DFT results

1. RuIr2Co (I-4m2): DFT-r2SCAN electronic DOS in a window of about ±0.4 eV centered on the Fermi energy 1.194 states/eV per atom
2. Ta3VCo2 (Fmm2): DFT-HSE06 electronic DOS in a window of about ±0.4 eV centered on the Fermi energy 0.637 states/eV per atom, ΔH_mix relative to Ta2Co (I4/mcm) and V2Co (I4/mcm) 32.09 meV/atom
3. MgTaRh2 (I4/mmm), neutral Rh monovacancy, 32-atom simulation cell: DFT-HSE06 electronic DOS in a window of about ±0.4 eV centered on the Fermi energy 0.279 states/eV per atom
4. BaCa2LaAg4 (R-3m): SOGGA electronic DOS in a window of about ±0.4 eV centered on the Fermi energy 0.715 states/eV per atom
5. FePd4Co3Pt (Cm): DFT-r2SCAN electronic DOS in a window of about ±0.4 eV centered on the Fermi energy 0.696 states/eV per atom, spin polarisation near the Fermi level -65.98 %, maximum atom-resolved spin moment 3.319 μB
6. Nb5CrCN5 (Pm), substitutional Bi on the Nb site (site 5 of 5), 1 of 10 replaced: MS0 (remark: not the ground state) electronic DOS in a window of about ±0.4 eV centered on the Fermi energy 0.335 states/eV per atom, spin polarisation near the Fermi level 2.73 %, net spin magnetic moment per cell 5.664 μB, maximum atom-resolved spin moment 2.857 μB
7. MnIrPt2 (P4/mmm), neutral Mn-on-Pt antisite defect, 32-atom simulation cell: DFT-HSE06 electronic DOS in a window of about ±0.4 eV centered on the Fermi energy 0.534 states/eV per atom, spin polarisation near the Fermi level 6.33 %, net spin magnetic moment per cell 2.918 μB, maximum atom-resolved spin moment 4.308 μB
8. HfAgGe2 (P4/nmm): r²SCAN+D3(BJ)-ATM electronic DOS in a window of about ±0.4 eV centered on the Fermi energy 0.366 states/eV per atom
9. Zr2TiMo3N6 (P312), neutral Mo monovacancy (site 2 of 3), 36-atom simulation cell: DFT-HSE06 electronic DOS in a window of about ±0.4 eV centered on the Fermi energy 0.277 states/eV per atom
10. SrNiSi3 (I4mm), Al substituting for Si (5-fold site), 1 in 27: DFT-r2SCAN electronic DOS in a window of about ±0.4 eV centered on the Fermi energy 0.312 states/eV per atom
11. Ni4CuIn (F-43m), Zn substituting for Ni, 1 in 16: DFT (LDA) (remark: not the ground state; doubtful) electronic DOS in a window of about ±0.4 eV centered on the Fermi energy 0.985 states/eV per atom
12. CaTiIr2Ge (I-4m2), neutral Ti monovacancy, 25-atom simulation cell: DFT-HSE06 electronic DOS in a window of about ±0.4 eV centered on the Fermi energy 0.445 states/eV per atom